First-principles data

According to PBEsol, polar orthorhombic (Pca21) ZrO$_2$ with Lu on 6.25% of the cation sites and compensating vacancies on 1.56% of the O sites ((001) layer under equibiaxial strain of -2%, one Zr$_{30}$Lu$_2$O$_{63}$ special quasi-random cell, domain-wall-free polarization reversal through the tetragonal phase) (remark: not checked against measurements) has a switching barrier of 29.4 meV per formula unit, an energy of the reversed state relative to the start, with the dopants left in place of 9.8 meV per formula unit and a spontaneous polarization (half the charge switched along c) of 55.1 μC/cm².
According to HSE06 on r2SCAN geometries, an In atom (bonded to 5 O; to 6 O without the defect; 2.33 Å from the defect) at an O vacancy (charge 0; the missing O was bonded to 3 In; nearest metals In at 1.9 Å, In at 2.0 Å, In at 2.3 Å, In at 2.5 Å and In at 3.4 Å) in amorphous-phase In$_2$O$_3$ (remark: such values missed their lab check, which had only other elements; a learned potential made the glass; it may ionize in a larger cell; includes a lasting rearrangement of the glass; the sign means little, as η is near 1) has a quadrupole coupling C_Q of ¹¹⁵In of 218 MHz.
At the r2SCAN+rVV10 level, the reaction O-H* + O-B(OH)2* → (O)2B(OH)* + H2O (condensation; following O-H* + BCl3 → O-BCl2* + HCl and then O-BCl2* + H2O → O-BCl(OH)* + HCl and then O-BCl(OH)* + H2O → O-B(OH)2* + HCl; the grafted B is bonded to one O of the surface) on a-SiO$_2$ surface, OH coverage 4.1 nm⁻² (1.45 nm² supercell) (remark: not checked against measurements; one patch of a glass that a learned potential made) shows a reaction energy (to the separated products) of 0.32 eV, a reaction energy (to the separated products, at the best site found) of 0.15 eV, a reaction energy (to the adsorbed products, before desorption) of -0.15 eV and a desorption energy of the gaseous product of 0.47 eV.
According to PBEsol on r2SCAN geometries, vacancy-mediated migration of Hf in cubic AlOs (space group Pm$\bar{3}$m, cubic) (starting from an Hf_Os–V_Os pair, whose minimum-energy arrangement puts Hf on the Al sublattice) (remark: not checked against measurements; an upper bound; activation energies built on it missed their lab check) has a migration barrier (in all three dimensions) of 3.50 eV and a top of the highest hop in which the guest moves (above the lowest guest-vacancy pair) of 1.87 eV.
At the rev-vdW-DF2 level, SiH2Cl adsorbed on Co/Si-terminated CoSi(100) precovered with 13.7 Si per nm² (1.17 nm² cell) shows a net Bader charge on the adsorbate of -0.04 e, a work function change on adsorption of 0.20 eV and a highest harmonic wavenumber of the adsorbate of 2161 cm-1.
According to ωB97X-D3(BJ), the gas-phase reaction of CpMo(CO)2(allyl) with SiH(CH$_3$)$_3$ to give CpMo(CO)2H and Si(CH$_2$CHCH$_2$)(CH$_3$)$_3$ has a Mo-C distance (reacting bond in the first reactant) of 2.20 Å, a Mo-C Mayer bond order (reacting bond in the first reactant) of 1.98, a Hirshfeld charge on the Mo in the first reactant of 0.38 e, a Si-H distance (reacting bond in the second reactant) of 1.49 Å, a Si-H Mayer bond order (reacting bond in the second reactant) of 0.94 and a Hirshfeld charge on the Si in the second reactant of 0.36 e.
According to r2SCAN+rVV10, a Cl atom (bonded to Mo) of intact adsorbed MoCl5 on bare (100)-oriented silicon surface with asymmetric dimers in a primitive (2×2) pattern (θ = 0.85 nm⁻²) (remark: may be in another magnetic state; at best metastable, as a reacted form is lower) has a bond length Cl-Mo of 2.28 Å and a height above the adsorbate-free surface's top heavy atom of 3.8 Å.
At the LC-ωPBE-D3(BJ)/SMD//B3LYP-D4 with no outer waters level, the aqueous conversion of [WO2(C4H3O5)(OH)]²⁻ (distorted octahedral, singlet, ligand bound by 1 alcohol O and 2 carboxyl O) to [WO2(C4H3O5)(OH)(H2O)]²⁻ (octahedral, singlet, ligand bound by 1 alcohol O and 1 carboxyl O) (balanced by liquid water; ligand, in any protonation state: L-malate) (remark: not checked against measurements) shows a standard Gibbs energy change at 25 °C of 23.4 kJ/mol.
At the r2SCAN on HSE06 geometries level, the In-Li pair ($\mathrm{In_{Hf}}$–$\mathrm{Li_{i}}$) in m-hafnium(IV) oxide (charge -1, spin 1/2, about C1 symmetry, nucleus: In with 7 O at 2.14 to 2.42 Å and 1 Li at 2.42 Å, part of the defect, 4.95 Å from the atom with the most spin) (remark: this charge is never the stable one) shows a quadrupole coupling eQVzz/h of ¹¹⁵In of 85.1 MHz and a net spin on the atom (in its Voronoi cell) of 0.001 electrons.
At the LAK with a full core hole on r2SCAN geometries level, an O atom (of a hydroxyl; neighbours In at 2.26 Å (which has 5 O), In at 2.27 Å (6 O), In at 2.37 Å (6 O); H at 0.978 Å; 0.98 Å from the defect) at interstitial H (charge +1; as a hydroxyl; nearest metals In at 2.6 Å, In at 2.7 Å, In at 2.7 Å, In at 2.8 Å and In at 2.9 Å) in amorphous In-Zn oxide (In:Zn = 1:1) (remark: such values missed their lab check; a learned potential made the glass) shows a shift of the onset of the O K-edge absorption (relative to the same atom without the defect) of 2.38 eV and a shift of the centroid of the O K-edge absorption (relative to the same atom without the defect) of 0.90 eV.
According to r2SCAN-D4//rev-vdW-DF2, solid Cd(C6H12N2)(Me)2 (C6H12N2 has SMILES C1CN2CCN1CC2) (crystalline molecular solid, Pnma symmetry, primitive-cell Z = 4) (remark: the same calculation in rev-vdW-DF2 missed its lab check on differences between like compounds; melting and decomposition are ignored; this method overstates metal-organics' vapor pressures, on average over tenfold; a very soft mode may overstate the entropy and pressure) has a log10 of the vapor pressure in Pa (25 °C) of -2.7, a log10 of the vapor pressure in Pa (75 °C) of -0.1, a log10 of the vapor pressure in Pa (125 °C) of 1.9, a log10 of the vapor pressure in Pa (175 °C) of 3.4 and a sublimation temperature at a vapor pressure of 1 Torr of 405 K.
According to ωB97M-V//ωB97X-D3(BJ), the reactant complex of the gas-phase abstraction Pt(MeCp)(CH3)3 + Br → Pt(cyclo[C(CH2)CHCHCHCH])(CH3)3 + HBr (doublet) (remark: not checked against measurements) has an enthalpy at 298 K relative to the separated reactants of -62.9 kJ/mol.
According to r2SCAN molecular dynamics, one impact of a neutral 25 eV He atom on bare W(100) (incident along the normal, on a line that passes 1.81 Å from W at the top and 1.89 Å from W at the top, slab at 0 K) (remark: one trajectory, not a mean) has a greatest depth of the He (below the host's highest atom, negative above it) of 4.27 Å and a closest approach of the projectile to any W atom of 1.02 Å.
At the G0W0@ωB97X-D3(BJ)//ωB97X-D3(BJ) level, gaseous Au(CO) (name: carbonylgold) (remark: not checked against measurements) shows a binding energy of occupied level 7 (counted from the highest, with levels of like energy grouped) of 15.8 eV, a binding energy of occupied level 8 (counted from the highest, with levels of like energy grouped) of 16.3 eV, a binding energy of occupied level 9 (counted from the highest, with levels of like energy grouped) of 16.8 eV, a binding energy of occupied level 10 (counted from the highest, with levels of like energy grouped) of 17.1 eV, a binding energy of occupied level 11 (counted from the highest, with levels of like energy grouped) of 19.8 eV and a binding energy of occupied level 12 (counted from the highest, with levels of like energy grouped) of 35.8 eV.
According to r2SCAN+rVV10, a surface Mo atom (bonded to 10 Mo, and to Cl and Al of the adsorbate; 0.1 Å above the adsorbate-free surface's top heavy atom; one of 2 alike) beside reacted AlMeCl2 (split into CH3Al (on Mo) and 2 × Cl (on Mo)) on bare Mo(110) surface (θ = 0.89 nm⁻²) (remark: other products may be lower) has a shortest bond length Mo-Mo of 2.67 Å, a longest bond length Mo-Mo of 3.23 Å, a bond length Mo-Cl (to the adsorbate) of 2.57 Å and a bond length Mo-Al (to the adsorbate) of 2.67 Å.
At the PBEsol + Landauer transport level, Mo at the Σ7 (321)[-111] symmetric tilt grain boundary in fcc Rh (substituting for Rh, 3.7 solute atoms per nm²) (remark: the same calculation in r2SCAN missed its lab check on pure metals' clean boundaries; the solute hardly binds there; the solute's site lies off the boundary plane; may not be converged) shows a specific resistance added to the clean boundary's of 0.157 fΩ m², a specific resistance of 0.664 fΩ m², a mean electron reflection probability of 60.4 % and a Landauer conductance per area of 0.9095 ×10¹⁵ S/m².
According to PBEsol on HSE06 geometries, the Li-Mn pair (LiGa–MnGa) in gallium mononitride (GaN) (charge 0, spin 1, about Cs symmetry, nucleus: Ga with 4 N at 1.93 to 2.02 Å, 3.19 Å from the atom with the most spin) has a quadrupole coupling eQVzz/h of ⁶⁹Ga of 19.7 MHz and a net spin on the atom (in its Voronoi cell) of 0.007 electrons.
At the PBEsol ΔSCF on HSE06 geometries level, an O atom (bonded to 1 H at 0.96 Å, 1 Ga at 2.07 Å, 1 In at 2.21 Å and 1 Zn at 2.29 Å; bonded to the added H; 0.9 Å into the amorphous InGaZnO4 from the interface) at an O vacancy with added H (charge +3; 0.4 Å into the amorphous InGaZnO4 from the interface) in a stack of a-Al$_2$O$_3$/a-InGaZnO$_4$ stack (remark: atoms' shifts narrowly missed their lab check; one small model of the interface; includes a wider rearrangement of the stack; an unsure alignment; atoms move off their sites; the passivant doesn't stay bonded at the defect) shows a core-level O 1s binding-energy shift (relative to the mean line inside the amorphous InGaZnO4 without the defect) of 2.01 eV, an initial-state part of the O 1s shift (relative to the mean line inside the amorphous InGaZnO4 without the defect) of 1.23 eV and a final-state (screening) part of the O 1s shift (relative to the mean line inside the amorphous InGaZnO4 without the defect) of 0.78 eV.
According to HSE06, the N-Li pair ($\mathrm{N_{O}}$–$\mathrm{Li_{i}}$) in zinc monoxide (ZnO) (charge +1, spin 1/2, about Cs symmetry, nucleus: Zn with 3 O at 1.91 to 2.08 Å, 1 N at 1.96 Å and 1 Li at 2.38 Å, 1.96 Å from the atom with the most spin, mean of 2 alike) (remark: the isotropic part lacks core polarization) has an isotropic ⁶⁷Zn hyperfine coupling a of -22.4 MHz and an axial ⁶⁷Zn hyperfine coupling b (A∥ = a + 2b) of -1.68 MHz.
According to HSE06//r2SCAN+rVV10, the reaction H(surface) + 1/2 Br2(g) → Br(surface) + 1/2 H2(g) on Ge(100)-(2×1) passivated with one H per dimer atom, in which 1.6 H/nm² have been swapped for Br (1.28 nm² supercell) (remark: r2SCAN+rVV10 missed its lab check on metals) has a mean reaction energy (from zero up to this coverage) of -1.24 eV.
According to r2SCAN-D4//ωB97X-D3(BJ), the gas-phase dissociative electron attachment e⁻ + RhCp(CO)(thf) → RhCp(thf)⁻ (as loosely held pieces) + CO (thf: tetrahydrofuran) (remark: not checked against measurements; a ground state's spin is unsure) has a thermochemical threshold energy at 0 K of 2.32 eV.
According to harmonic transition-state theory on rev-vdW-DF2, Si$_2$Cl$_6$(ads) → SiCl$_2$SiCl$_3$(ads) + Cl(ads) on Si-terminated CoSi$_2$(111), CO-precovered at 3.6 nm⁻² (supercell area of 1.12 nm²) (remark: this method missed its lab check on clean surfaces' barriers; may be too fast, as any rise to the separated fragments isn't counted) has a log10 of the forward rate constant in s⁻¹ (200 °C) of -0.6, a log10 of the forward rate constant in s⁻¹ (300 °C) of 1.7, a log10 of the forward rate constant in s⁻¹ (400 °C) of 3.3 and a log10 of the reaction probability per collision from the gas (300 °C, if the layer doesn't block it) of -10.3.
According to DD-r2SCAN, a Mg-for-Al substitution (MgAl) in theta-aluminum(III) oxide (Al site type: 6 × O at mean 1.93 Å, spin polarization 1 μB at q = 0 and 0 μB at q = -1) (remark: such values missed their lab check) has an effective phonon energy (charge 0, along the 0/-1 configuration coordinate) of 56 meV, a relaxation energy (charge -1, from the geometry of charge 0) of 1.63 eV, a Huang Rhys factor (charge -1, from the geometry of charge 0) of 23, an effective phonon energy (charge -1, along the 0/-1 configuration coordinate) of 63 meV and an emission width at 0 K (electron capture at charge 0) of 0.79 eV.
At the r²SCAN level, a Sn-for-Al substitution (SnAl) in cubic ordered AlSb$_{0.125}$As$_{0.875}$ (space group F$\bar{4}$3m, cubic) (site 16e of an ordered alloy, 4 As neighbours, ⟨d⟩ = 2.48 Å) (remark: this charge state isn't settled) shows a distance from the Sn atom to its nearest neighbour, As (charge 0) of 2.69 Å and a displacement of the Sn atom from the lattice site (charge 0) of 0.14 Å.
At the r²SCAN level, cubic cadmium(II) telluride (CdTe) (space group F$\bar{4}$3m, cubic) (sheared along [100] on (001), cell otherwise free to relax) shows a strain energy (at 21% shear strain) of 98.2 meV/atom, a strain energy (at 24.5% shear strain) of 137.9 meV/atom, a strain energy (at 25.8% shear strain) of 155.6 meV/atom, a strain energy (at 26.5% shear strain) of 171.8 meV/atom, a strain energy (at 26.9% shear strain) of 179.8 meV/atom and a strain energy (at 27.4% shear strain) of 197.4 meV/atom.
According to rev-vdW-DF2, the reaction Ru(tmm)(CO)3* → Ru(CH2C(CH)CH2)(CO)3* + H* on Al-terminated RuAl(100) precovered with 3.1 CH3CH(CH2)CH3 per nm² (1.61 nm² cell, tmm: trimethylenemethane) (remark: this method missed its lab check on clean surfaces' barriers) has an activation barrier from the adsorbed reactant of 1.34 eV, an energy of the transition state relative to the gas-phase reactant of 0.35 eV and an energy of the transition state less that on the clean surface, both relative to the gas of 0.59 eV.
According to r²SCAN, substitutional Re on the Ta site in amorphous Ru$_{37}$Ta$_{37}$N$_{26}$ (site average) (remark: not checked against measurements; a learned potential made the glass; only 2 sites gave a value) has a substitution energy (against bulk Re and bulk Ta) of 2.10 eV.
At the ωB97X-D3(BJ) level, the product complex of the gas-phase ligand exchange Ir(hfac)(CO)2 + AlCl3 → IrCl(CO)2 + Al(hfac)Cl2 (singlet; hfac: hexafluoroacetylacetonate) shows a Al-O distance (bond that the reaction forms) of 1.84 Å and a Al-O Mayer bond order (bond that the reaction forms) of 1.38.
At the HSE06+D3(BJ) level, a V_O carrying 2 extra H atoms near the amorphous SiO$_2$/single-layer MoS$_2$ interface (1.8 Å deep in a-SiO$_2$, measured from interface 1) (remark: one site in one model; shallow levels aren't counted) shows a stable charge across the gap of monolayer MoS2 of 0.00 e.
At the ωB97M-V//ωB97X-D3(BJ) level, gaseous Sn(CH3NCH2)(N(CH3)2)3 shows a ground-state spin multiplicity of 2.
According to rev-vdW-DF2, SiCl$_3$F* scission to SiCl$_2$F* + Cl* on Si-terminated ZrSi$_2$ (021) (axis convention c < a < b) (remark: DFT didn't follow the whole path) has a Si-Cl distance in the transition state (breaking bond) of 2.10 Å, a magnitude of the transition state's imaginary frequency (rigid slab) of 99 cm-1, a net Bader charge on the adsorbate in the transition state of -0.21 e and a zero-point correction to the forward barrier of -0.02 eV.
According to HSE06, an O atom (bonded to 1 Si at 1.62 Å, 1 Hf at 2.10 Å and 1 Zr at 2.42 Å; 3.1 Å from the defect's centre; at the interface) at an O vacancy with added 2 H (charge 0; 0.9 Å into the orthorhombic Hf0.5Zr0.5O2 from the interface) in a stack of orthorhombic Hf0.5Zr0.5O2(100) on amorphous SiO2 (remark: one small model of the interface; the alloy is an ordered stand-in) has an intrinsic-atomic-orbital (IAO) charge of O (ground state) of -0.86 e.